Computed values

* shorted metal-ferroelectric-metal structure of Pca2_1 Hf₀.₅Zr₀.₅O₂(001) with Mo(110) as top and bottom electrodes, 8 cation planes thick, ordered alloy, bcc Mo strained to fit the film, abrupt single-domain model, polarization counted from cubic fluorite, with Mo in place of all the outermost cations and 1 O added for each outermost cation at its top interface, polarized away from the top interface, planes counted from the interface that the polarization points away from: r²SCAN+rVV10 (remark: not checked against measurements; the film became distorted at an interface) Bader charge averaged over the cations in cation plane 1 2.09 e, Bader charge averaged over the cations in cation plane 2 2.67 e, Bader charge averaged over the cations in cation plane 3 2.67 e, Bader charge averaged over the cations in cation plane 4 2.67 e, Bader charge averaged over the cations in cation plane 5 2.67 e, Bader charge averaged over the cations in cation plane 6 2.67 e